Computed values

We ran DFT (LDA) on corundum-type Ti$_{2}$O$_{3}$ in R$\bar{3}$c (remark: doubtful: it includes the strain energy of another functional's geometry) and found that its heat of formation is -3.29 eV atom⁻¹. In the lab, it shows a formation enthalpy of -367 kcal/mol (298 K).